| Compound | System | Method | Remark | Initial-state ⟨E_B(defect) − E_B(no defect)⟩ for the O 1s level of the same atoms [eV] |
|---|---|---|---|---|
| amorphous ternary oxide containing indium and gallium in a mole ratio of 1 to 5 | 14 non-hydroxyl O atoms (those within 4 Å of the defect) at interstitial H (charge +1; as a hydroxyl; nearest metals Ga at 2.4 Å, Ga at 2.6 Å, Ga at 2.9 Å, Ga at 2.9 Å and In at 3.1 Å) | r²SCAN | not checked against measurements; a learned potential made the glass; includes a lasting rearrangement of the glass; without the cell's charged background, about 0.2 eV higher per unit of positive charge | 0.05 |